Task: estimate the HSE06 on r2SCAN+rVV10 geometries result for rock salt GaN with Mg on 4.17% of the cation sites and Hf on 4.17% of the cation sites (stress-free, one quasi-random Ga44Mg2Hf2N48 cell) (remark: the same calculation in r2SCAN+rVV10 missed its lab check).
Answer: E − Ewz 820.3 meV per formula unit

Q: What does PBEsol give for rock salt GaN with Sc on 50% of the cation sites (stress-free, one quasi-random Ga24Sc24N48 cell) (remark: the same calculation in r2SCAN+rVV10 missed its lab check)?
A: The E − Ewz is 124.7 meV per formula unit.

Task: estimate the PBEsol result for zinc-blende AlN co-doped with 8.33% Ca on the cation sublattice and 8.33% O on the anion sublattice (0 GPa, Al₄₄Ca₄N₄₄O₄ quasirandom supercell, single configuration) (remark: not checked against measurements).
Answer: E − Ewz 43.9 meV per formula unit

Q: What does HSE06 on r2SCAN+rVV10 geometries give for layered hexagonal AlN alloyed with Sc (50% of the cation sublattice), flat layers imposed (0 GPa, Al₂₄Sc₂₄N₄₈ quasirandom supercell, single configuration) (remark: not checked against measurements)?
A: The E − Ewz is 12.0 meV per formula unit.

Q: What does r2SCAN+rVV10 give for Ca/Zr co-doped rocksalt AlN with 16.7% Ca and 16.7% Zr on the cation sites (0 GPa, Al₃₂Ca₈Zr₈N₄₈ quasirandom supercell, single configuration) (remark: this method missed its lab check)?
A: The E − Ewz is 224.1 meV per formula unit.

Task: estimate the r2SCAN result for rock salt Al0.83Sc0.17N with compensating vacancies on 4.17% of the cation sites and compensating vacancies on 4.17% of the N sites (stress-free, one quasi-random Al38Sc8N46 cell) (remark: the same calculation in r2SCAN+rVV10 missed its lab check).
Answer: E − Ewz 152.4 meV per formula unit

Q: What does LDA give for cubic zinc-blende Al₀.₇₅Sc₀.₂₅N with 2.08% of the cations substituted by Ca and 2.08% by Hf (0 GPa, Al₃₄Sc₁₂HfCaN₄₈ quasirandom supercell, single configuration) (remark: not checked against measurements)?
A: The E − Ewz is 111.6 meV per formula unit.

Task: estimate the r2SCAN result for layered hexagonal (held flat) Al0.75Sc0.25N with In on 12.5% of the cation sites (stress-free, one quasi-random Al30Sc12In6N48 cell) (remark: not checked against measurements).
Answer: E − Ewz 166.4 meV per formula unit